Calculations on the etch step (*O)2SiF2 + Cl2(g) → (*O)SiClF2 + *OCl (Cl2 breaking the Si-O back bond; once the site has reacted with 1 HF) on amorphous SiO₂ with a surface OH density of 4.1 nm⁻² (at the Si that starts bonded to F at 1.57, F at 1.58, O at 1.61 and O at 1.61 Å, whose 1.61 Å bond breaks, 1.45 nm² cell) with HSE06-D3(BJ)//r²SCAN+rVV10 (remark: r2SCAN+rVV10 missed its lab check on barriers; a lower path may exist; one patch of a glass that a learned potential made; one site of one small amorphous model; the surface is metastable, as it has a lower form) yield an activation energy from the adsorbed state of 3.14 eV, an energy of the transition state with respect to the infinitely separated reactants of 2.78 eV, an Ea (reverse) of 1.83 eV and an effective activation energy Ea,eff (greatest rise from any state to any later state) of 3.14 eV.
With r²SCAN+rVV10, we obtain for the reaction Si2H6(g) → SiH3* + SiH3* (dissociative adsorption) at the two atoms of one dimer (bare Si and bare Si) on otherwise H-saturated Si(001)(2×1) (2.36 nm² cell) (remark: this method missed its lab check on barriers) an activation energy from the adsorbed state of 0.53 eV, an ETS − E(separated reactants) of 0.07 eV, an energy barrier of the reverse step of 2.76 eV and a ΔE‡_overall, largest rise from any state to a subsequent one of 0.53 eV.
Calculations on the reaction SiH2Cl2(g) → SiHCl2* + H* (dissociative adsorption; SiHCl2 goes to the Si atom and H to the Ge atom) at the two atoms of one dimer (bare Si and bare Ge) on adsorbate-free Si₀.₅Ge₀.₅(001)-(2×1) with its in-plane lattice constrained to that of Si (−2.0%) (2.36 nm² cell) with r²SCAN+rVV10 (remark: this method missed its lab check on barriers; one random arrangement of the alloy) yield an activation energy from the adsorbed state of 0.47 eV, an ETS − E(separated reactants) of -0.02 eV, an energy barrier of the reverse step of 2.01 eV and a ΔE‡_overall, largest rise from any state to a subsequent one of 0.47 eV.
With r²SCAN+rVV10, we obtain for the etch step (*N)3Si(NH2) + HF(g) + NH3(g) → (*N)2SiF(NH2) + *NH + NH3(g) (HF breaking the Si-N back bond, with NH3 as the proton's relay) on a-Si₃N₄ with 4.3 NH₂/nm² and 4.3 NH/nm² (at the Si that starts bonded to N at 1.72, N at 1.75, N at 1.77 and N at 1.77 Å, whose 1.77 Å bond breaks, 1.16 nm² cell) (remark: this method missed its lab check on barriers; its edge-sharing tetrahedra may be unusually reactive; one patch of a glass that a learned potential made; one site of one small amorphous model; the surface is metastable, as it has a lower form) an activation energy from the adsorbed state of 2.01 eV, an energy of the transition state with respect to the infinitely separated reactants of 0.60 eV and a reverse activation energy relative to the adsorbed products of 2.20 eV.